Task: estimate the DFT (PBEsol) result for GaIn2As2Sb (space group P3m1).
Answer: formation energy from the elements -0.12 eV/atom

Q: What does DFT (PBEsol) give for Y4ScAlN6 (space group C2/m)?
A: The formation energy from the elements is -1.63 eV/atom.

Q: What does r2SCAN meta-GGA give for CaRuSi2 (space group P4/mmm)?
A: The formation energy from the elements is -0.38 eV/atom.

Q: What does r2SCAN meta-GGA give for double perovskite Ba2ScSbO6?
A: The formation energy from the elements is -3.01 eV/atom.

Q: What does PET-OMAD-S (machine-learned potential) give for InB4PAs4 (space group I-4)?
A: The formation energy from the elements is 0.04 eV/atom.

Q: What does optB88-vdW give for Cu4Zn2Si2SeS7 (space group Pm) (remark: doubtful: it includes the strain energy of another functional's geometry)?
A: The formation energy from the elements is -0.64 eV/atom.

Task: estimate the HSE06 hybrid DFT result for KLiTlTaSe4 (space group I222).
Answer: formation energy from the elements -1.01 eV/atom

Task: estimate the DFT-LDA result for MgZn3S4 (space group P3m1).
Answer: formation energy from the elements -1.04 eV/atom